Calculated properties

Task: estimate the rev-vdW-DF2 result for the reaction NH* + O* → OH* + N* on Si-terminated CoSi2(111) precovered with 9.9 N per nm² (A = 1.12 nm²) (remark: this method missed its lab check on clean surfaces' barriers; the surface itself rearranges; the program warned about an electronic state; the layer rearranges into a higher form than its reference, and a lower one may exist; may include a further rebuilding of the surface).
Answer: change in apparent activation energy relative to the clean surface, both measured from the gas phase -2.34 eV

Task: estimate the harmonic transition-state theory on optB88-vdW//rev-vdW-DF2 result for the reaction CH3C(C)(CH3)NH2* → CH3C(C)CH3* + NH2* on W(110) (remark: the same calculation in rev-vdW-DF2 missed its lab check on barriers).
Answer: log10 k_f(200 °C) in s⁻¹ 5.5, log10 k_f(300 °C) in s⁻¹ 6.9, log10 k_f(400 °C) in s⁻¹ 7.9 and log10 of the reverse rate coefficient in s⁻¹ per surface site at 300 °C, for unit coverages of the reacting species 0.2

Task: estimate the RPBE ΔSCF on r²SCAN+rVV10 geometries result for an I atom (bonded to Ti) of intact adsorbed TiI4 on (2×2)-O_fcc/Ir(111) at θ_O = 0.25 (coverage 0.98 × 10¹⁴ cm⁻²) (remark: not checked against measurements; at best metastable, as a reacted form is lower; a bond of the surface opens).
Answer: core-level I 3d5/2 binding-energy shift (relative to I bonded to Ti in gaseous titanium tetraiodide, after adding the adsorbate-free surface's work function) -2.11 eV

Task: estimate the r²SCAN + harmonic transition-state theory result for O migration by the interstitial mechanism in Ta5N6 (P63/mcm) (in the slowest direction, within the (001) plane) (remark: not checked against measurements; the real crystal is probably full of vacancies, unlike this ideal one; a lower path may have been missed; most of the impurity would be trapped at vacancies, so a measured diffusivity would be lower).
Answer: log10 diffusivity (m²/s, T = 100 °C) -38.7, log10 diffusivity (m²/s, T = 400 °C) -24.2, log10 diffusivity (m²/s, T = 800 °C) -17.5, effective activation energy of diffusivity, −k_B d(ln D)/d(1/T), at 400 °C 2.41 eV and log₁₀ of the diffusivity prefactor in m²/s at 400 °C -6.1

Q: What does r²SCAN+rVV10 give for zinc blende AlN with In on 4.17% of the cation sites and Lu on 4.17% of the cation sites (stress-free, one quasi-random Al44In2Lu2N48 cell)?
A: The CN_eff(N) is 3.9 and the mean bond length of nitrogen atoms is 1.905 Å.

Task: estimate the r²SCAN+rVV10 result for a rearranged form of α-cristobalite SiO2(101) with NH2, after adsorbing 0.6 HF per nm² (1.63 nm² cell) (remark: the surface is metastable, as it has a lower form).
Answer: mean QTAIM (Bader) atomic charge in the starting surface, surface Si subsequently bonded to 1 added F 3.33 e, mean net atomic charge (Bader) after modification, surface Si with 1 added F neighbours 3.37 e, initial mean bond distance to back-bonded O neighbors, intact bonds, for surface Si that takes up 1 added F 1.621 Å and mean Si–O back-bond length after modification, intact back bonds of surface Si bonded to 1 added F 1.605 Å

Q: What does PW6B95-D3(BJ)//ωB97X-D3(BJ) give for the pre-reaction complex of the gas-phase protolysis HfCl₄ + HN(CH₃)₂ → Hf(N(CH₃)₂)Cl₃ + HCl (calculated as a singlet) (remark: not checked against measurements)?
A: The relative enthalpy at 298 K (vs. separated reactants) is -105.5 kJ/mol.

Q: What does RPBE give for Si substituting for Mo at the coincidence interface of tetragonal MoSi₂(110) with Ru(0001) (one antisite per 1.24 nm² of interface, 7:19 surface-cell match, rotation angle 4.2°, Ru under 1.6% and 1.3% in-plane strain) (remark: the same calculation in r2SCAN missed its lab check; an idealized interface, with no sites tried inside the Ru; a lower structure may exist; a lower, rearranged form isn't counted; the conductor would break within itself first)?
A: The ΔW_sep (Rice–Wang) per antisite atom, antisite left on the Ru fracture surface, <0 embrittling is -1.34 eV.

Q: What does HSE give for Ti_Al point defect close to the interface of amorphous Al₂O₃ on amorphous InGa₃Zn₂O₈ (0.0 Å into the amorphous InGa3Zn2O8 from interface 1, at a site bonded to 5 O, Fermi level at the VBM of amorphous InGa3Zn2O8, against hcp Ti and fcc Al) (remark: one site in one model; a hybrid's energy for a metal is a doubtful reference; not checked against measurements)?
A: The formation energy (q = +1) is -3.14 eV and the formation energy (q = 0) is 0.59 eV.

Q: What does DLPNO-CCSD(T)/CBS//B3LYP-D4 plus ωB97M-V/SMD solvation give for aqueous-phase Si–N bond breaking by H₃PO₄ in silicon nitride modeled by the Si(OH)₃-NH₂ cluster (no added explicit waters, c(etchant) = 1 mol dm⁻³, via an associative pathway) (remark: this method missed its lab check; the change with temperature is unreliable; ωB97M-V's Si-N barriers are far below those from measured etch rates)?
A: The per-bond log10 TST rate (rate in s⁻¹) for 1 M etchant at T = 80 °C is 9.8 and the per-bond log10 TST rate (rate in s⁻¹) for 1 M etchant at T = 160 °C is 10.6.

Task: estimate the PBE0-D3(BJ)//ωB97X-D3(BJ) result for the gas-phase dissociation Si(OMe)3(dmp) → Si(OMe)2(dmp) + OCH3 (dmp: 3-dimethylaminopropyl) (remark: not checked against measurements).
Answer: BDE at 0 K 4.78 eV

Q: What does harmonic transition-state theory on RPBE//rev-vdW-DF2 give for the reaction Ru(EtCp)2* → Ru(cyclo[C(CHCH3)CHCHCHCH])(EtCp)* + H* on Al-terminated RuAl(100) precovered with 1.2 (EtCp) per nm² (A = 1.61 nm²) (remark: the layer rearranges into a higher form than its reference, and a lower one may exist; the search may have missed a lower arrangement of the layer; may be too fast, as any rise to the separated fragments isn't counted; the reactant is unbound in this method, so this means little)?
A: The log10 k_f(200 °C) in s⁻¹ is -5.8, the log10 k_f(300 °C) in s⁻¹ is -2.6 and the log10 k_f(400 °C) in s⁻¹ is -0.4.

Q: What does HISS give for W_Zn + H near the interface of amorphous Al₂O₃ on amorphous InGaZn₄O₇ (6.9 Å into the a-InGaZn₄O₇ from interface 1) (remark: one site in one model; not checked against measurements)?
A: The DFT reaction energy of passivation against H₂ molecules, E_F at mid-gap in amorphous InGaZn₄O₇ (negative values exothermic) is -0.99 eV.

Q: What does r²SCAN give for a Zn atom (bonded to 4 O; 3.82 Å from the defect) at an O vacancy holding two H (charge +2; as one H on metal and a hydroxyl; the missing O was bonded to 1 Ga and 3 Zn; nearest metals Zn at 1.7 Å, Zn at 2.0 Å, Zn at 2.9 Å, Ga at 3.0 Å and Zn at 3.1 Å) in gallium zinc oxide (amorphous, 1 Ga per 2 Zn) (remark: not checked against measurements; a learned potential made the glass; includes a lasting rearrangement of the glass; without the cell's charged background, about 0.2 eV higher per unit of positive charge; with the core hole its sign may differ)?
A: The Zn 1s binding energy shift in the initial-state approximation, relative to the Zn mean in the pristine film is -0.32 eV and the initial-state Zn 1s core-level binding energy shift relative to the same atom in the defect-free structure is 0.11 eV.

Q: What does optB86b-vdW on r²SCAN geometries give for vacancy-mediated rhodium diffusion in hexagonal NTa (P-62m, No. 189) (Ta-site substitutional–vacancy pair, vacancy also on the Ta site) (remark: the same calculation in r2SCAN missed its lab check; may not be converged with the cell's size)?
A: The extrinsic diffusion activation energy (fixed vacancy concentration) is 3.55 eV.

Task: estimate the DD-PBE0 on HSE06 geometries result for a defect pair of zinc-site copper and zinc-site gallium (CuZn–GaZn) in B4 OZn (charge +1, spin 1/2, about C1 symmetry, nucleus: Cu with 4 O at 1.91 to 2.20 Å, part of the defect and with the most spin) (remark: transition-metal guests' couplings missed their lab check; the orbital term is left out, and may be large).
Answer: ⁶³Cu anisotropic hyperfine constant b (A∥ = a + 2b) -285 MHz

Task: estimate the PBE0-D3(BJ)//ωB97X-D3(BJ) result for the gas-phase ion-pair formation e⁻ + Pt(CO)2(NCMe) → Pt(CO)(NCMe)⁻ (rearranged) + CO⁺ + e⁻ (NCMe: acetonitrile) (remark: not checked against measurements).
Answer: thermochemical threshold at 0 K 14.20 eV

Task: estimate the r²SCAN+rVV10 result for an isolated slab with 6 metal-atom layers built from bulk P21/c Hf₀.₅Zr₀.₅O₂ in the (001) orientation (planes alternating Hf and Zr, 2×1 in-plane supercell, unpassivated, 1 Ca substituting Hf plus 1 O vacancy per 53 Å² surface cell, dopants in the second cation layer from the lower-vacuum-level face of the undoped film) (remark: not checked against measurements).
Answer: dopant-induced mean bond-vector change of cation layer 1 (layers counted from the face with the higher vacuum level prior to doping) 0.03 Å, dopant-induced mean bond-vector change of cation layer 2 (layers counted from the face with the higher vacuum level prior to doping) 0.03 Å, dopant-induced mean bond-vector change of cation layer 3 (layers counted from the face with the higher vacuum level prior to doping) 0.06 Å, dopant-induced mean bond-vector change of cation layer 4 (layers counted from the face with the higher vacuum level prior to doping) 0.14 Å, dopant-induced mean bond-vector change of cation layer 5 (layers counted from the face with the higher vacuum level prior to doping) 0.45 Å and dopant-induced mean bond-vector change of cation layer 6 (layers counted from the face with the higher vacuum level prior to doping) 0.76 Å

Task: estimate the harmonic transition-state theory on rev-vdW-DF2 result for the reaction SiH2I2* → SiH2I* + I* on Si-terminated PtSi(011) (axes b < a < c) precovered with 6.3 I per nm² (A = 1.58 nm²) (remark: this method missed its lab check on clean surfaces' barriers; the barrier may be too high, as the path starts above the reactants' lowest state; the layer rearranges into a higher form than its reference, and a lower one may exist).
Answer: common logarithm of the reaction probability per surface collision from the gas phase at 300 °C, layer blocking not included -15.6

Q: What does r²SCAN+rVV10 give for the band of the bend of OH bonded to two Hf (the lower in wavenumber of 2 such; 2 modes per cell) at the reacting site before the step O-H* + SiCl4 → O-SiCl3* + HCl on hydroxylated monoclinic HfO2(-111), with 2.3 terminal OH and 2.3 bridging OH per nm² (1.3 nm² cell) (remark: not checked against measurements)?
A: The infrared intensity I_⊥ (per cell, field perpendicular to the surface plane) is 58 km/mol.

Task: estimate the DD-PBE0 on HSE06 geometries result for a defect pair of gold at a substitutional site and selenium at a substitutional site (AuSi–SeSi) in diamond cubic Si (Fd-3m, No. 227) (charge 0, spin 1/2, about Cs symmetry, nucleus: Si with 4 Si at 2.36 to 2.37 Å, 3.79 Å from the atom with the most spin, mean of 2 alike) (remark: sensitive to the k-mesh; the isotropic part lacks core polarization).
Answer: ²⁹Si isotropic hf coupling (A_xx + A_yy + A_zz)/3 -22.7 MHz and ²⁹Si anisotropic hyperfine parameter b (with A∥ = a + 2b) -3.78 MHz

Q: What does r²SCAN on HSE06 geometries give for Hg on Al's site in wurtzite AlN (P63mc) (charge +1, spin 1, about Cs symmetry, nucleus: Al with 4 N at 1.88 to 1.90 Å, 1.9 Å from the atom with the most spin) (remark: the isotropic part lacks core polarization)?
A: The ²⁷Al Fermi contact coupling A_iso is -8.56 MHz and the ²⁷Al anisotropic hyperfine constant b (A∥ = a + 2b) is 0.36 MHz.

Task: estimate the r²SCAN+rVV10 result for Sb_4 on NH-terminated TiN(111), NH filling every site of the next N layer (most stable structure located, not reacted with the substrate) (remark: this method missed its lab check; the intact adatom is only metastable; an idealized termination).
Answer: per-atom dissociation energy of the supported cluster into isolated adatoms 1.88 eV and energy to remove one atom from the cluster as an isolated adatom 2.89 eV

Task: estimate the HSE06 on r²SCAN geometries result for a Ga atom (neighbours O at 1.83, 1.85 and 1.94 Å; H at 1.58 Å; nearest metal Ga at 2.95 Å; 1.58 Å from the defect) at interstitial H (charge -1; as H on metal; nearest metals Ga at 1.6 Å, Zn at 2.1 Å, Zn at 2.8 Å, Ga at 2.9 Å and Zn at 3.5 Å) in amorphous Ga-Zn oxide (Ga:Zn = 2:1) (remark: such values missed their lab check; a learned potential made the glass; usually not the lowest form at this charge; includes a lasting rearrangement of the glass; the sign means little, as η is near 1).
Answer: ⁷¹Ga QCC (C_Q) 15.6 MHz and η (EFG) 0.99